Calculated properties

According to r²SCAN, substitutional N on an O site near the amorphous SiO2/amorphous InGaZnO4 interface (depth in a-InGaZnO4 = 3.0 Å, relative to interface 1) (remark: one site in one model; one charge is only metastable; the glass itself may hold the carrier; includes a wider rearrangement of the stack; an unsure charge correction; its depth differs with its charge; the same calculation in HSE06 missed its lab check) has a +4/+3 trap level above the valence band edge of amorphous InGaZnO4 of 1.64 eV and a +3/+2 trap level above the valence band edge of amorphous InGaZnO4 of 1.57 eV.